Calculated properties

[PBE0-D3(BJ)/SMD//B3LYP-D4] the aqueous cleavage of the Ge-N bond of GeF3-NHGe(OH)3 (a cluster model of the oxidised surface of a nitride of Ge) by HF, 3 further explicit waters, etchant at 1 mol/L, associative path (remark: this method missed its lab check; in ωB97M-V/SMD it lies below a neighboring minimum, so is no barrier from that side): G(TS2) − G(separated reactants) for H transfer at 25 °C = 2.4 kJ/mol, Gibbs energy ΔG of transition state 3 (involving 2 hydrogen transfers) at 25 °C referenced to the reactants at infinite separation = 2.4 kJ/mol
[LC-ωPBE-D3(BJ)/SMD//B3LYP-D4] aqueous cleavage of the Si-Si bond of Si(OH)-Si at a corner of a ten-atom cage cut from silicon and capped with H, as on a (111) face (a cluster model of silicon) by water (helped by H3PO4), associative pathway, 3 additional explicit waters, etchant concentration 1 mol/L (remark: this method missed its lab check; no saddle was found, so a constrained structure stands in for it; in ωB97M-V/SMD it lies below a neighboring minimum, so is no barrier from that side): ΔG(TS2, Si–Si cleavage) vs. separated reactants at 25 °C = 112.1 kJ/mol
[ωB97M-V/C-PCM//B3LYP-D4] Ga(OH)2(H2O)–PH2 + H2O (aqueous Ga–P cleavage, GaP cluster model), hydrolysis pathway, in pure water, 6 extra water molecules treated explicitly (remark: this method missed its lab check; in ωB97M-V/SMD it lies below a neighboring minimum, so is no barrier from that side; includes the metal's uptake of water; the metal may hold too few waters): relative free energy of TS2 at 25 °C (Ga-P cleavage, separated reactants taken as zero) = -11.8 kJ/mol
[DLPNO-CCSD(T)/CBS//B3LYP-D4 plus ωB97M-V/SMD solvation] wet-etch step in which water, helped by NH3, breaks the Si-O bond of Si(OH)3-OH in aqueous solution, associative pathway, 3 additional explicit waters, etchant concentration 1 mol/L (remark: this method missed its lab check; in ωB97M-V/SMD it lies below a neighboring minimum, so is no barrier from that side): G(TS2) − G(separated reactants) for H transfer at 25 °C = 57.6 kJ/mol, relative Gibbs energy of the third transition state (hydrogen transfer, 25 °C, separated reactants = 0) = 58.2 kJ/mol
[ωB97M-V/SMD//B3LYP-D4] aqueous cleavage of the Si-O bond of Si(OH)2-O in the ring Si(OH)2O(SiH2O)4 (a cluster model of SiO2) by HF with H3PO4, 3 additional explicit water molecules, 1 M preassociated etchant, associative pathway (remark: this method missed its lab check; in ωB97M-V/SMD it lies below a neighboring minimum, so is no barrier from that side): G(TS2) − G(separated reactants) for H transfer at 25 °C = 26.6 kJ/mol
[PBE0-D3(BJ)/SMD//B3LYP-D4] the aqueous cleavage of the Si-Ge bond of Si(OH)-Ge at a corner of a ten-atom cage cut from silicon and capped with H, as on a (111) face, with Si elsewhere (a cluster model of SiGe) by F⁻, 3 further explicit waters, etchant at 1 mol/L, associative path (remark: this method missed its lab check; no saddle was found, so a constrained structure stands in for it): relative free energy of TS2 at 25 °C (Si-Ge cleavage, separated reactants taken as zero) = 47.4 kJ/mol
[ωB97M-V/SMD//B3LYP-D4] the aqueous cleavage of the Ti-O bond of Ti(OH)3-OSi(OH)3 (a cluster model of a silicate of Ti) by HF with H3O⁺, 3 further explicit waters, etchant at 1 mol/L, its parts already together, a path on which the metal first binds the new group (remark: this method missed its lab check; a structure keeps a stray imaginary mode; includes the metal's uptake of water; the metal may hold too few waters; forms with a further bridge, which can be much lower, were left out): G(TS2) − G(separated reactants) for H transfer at 25 °C = -42.6 kJ/mol
[r2SCAN-D4/SMD//B3LYP-D4] the aqueous cleavage of the Ti-N bond of Ti(NH2)3-NHTi(NH2)3 (a cluster model of a nitrogen-rich nitride of Ti) by HO2⁻ (keeping its O-O bond), 3 further explicit waters, etchant at 1 mol/L, a path on which the metal first binds the new group (remark: this method missed its lab check; in ωB97M-V/SMD it lies below a neighboring minimum, so is no barrier from that side; includes the metal's uptake of water; the metal may hold too few waters; forms with a further bridge, which can be much lower, were left out): G(TS2) − G(separated reactants) for H transfer at 25 °C = -318.5 kJ/mol
[PBE0-D3(BJ)/SMD//B3LYP-D4] aqueous wet-etch step in which HF breaks the Si-Br bond of Si(SiH3)3-Br (a cluster model for silicon previously etched with a halogen), associative pathway, 4 additional explicit waters, etchant concentration 1 mol/L (remark: this method missed its lab check; no saddle was found, so a constrained structure stands in for it): relative free energy of TS2 at 25 °C (Si-Br cleavage, separated reactants taken as zero) = 4.5 kJ/mol
[ωB97M-V/SMD//B3LYP-D4] the aqueous cleavage of the Si-O bond of Si(OSiH3)3-OSiH3 (a cluster model of SiO2) by HF with HCl, 3 further explicit waters, etchant at 1 mol/L, its parts already together, associative path (remark: this method missed its lab check; in ωB97M-V/SMD it lies below a neighboring minimum, so is no barrier from that side): G(TS2) − G(separated reactants) for H transfer at 25 °C = 57.5 kJ/mol
[LC-ωPBE-D3(BJ)/SMD//B3LYP-D4] reaction in which Cl2 in water oxidizes the gallium–phosphorus bond of the GaP model cluster Ga(OH)2(H2O)-PH2, 1 M etchant, +3 explicit H2O, multi-step oxidation (remark: this method missed its lab check; in ωB97M-V/SMD it lies below a neighboring minimum, so is no barrier from that side; includes the metal's uptake of water; the metal may hold too few waters): relative free energy of TS2 at 25 °C (Ga-P cleavage, separated reactants taken as zero) = -225.8 kJ/mol
[r2SCAN-D4/SMD//B3LYP-D4] reaction SiHF2-SiH3 + NH2O⁻ (Si-Si cleavage, aqueous, Si cluster model), associative pathway, 3 additional explicit waters, etchant concentration 1 mol/L (remark: this method missed its lab check; in ωB97M-V/SMD it lies below a neighboring minimum, so is no barrier from that side): ΔG of TS2 vs. separated reactants (Si–O formation, 25 °C) = -12.6 kJ/mol, relative Gibbs energy of the third transition state (hydrogen transfer, 25 °C, separated reactants = 0) = -21.1 kJ/mol